Computed values

rev-vdW-DF2 gives TaSn2S3Te3 (space group Cm) an electronic density of states near the Fermi level (within about 0.4 eV) of 0.472 states/eV per atom.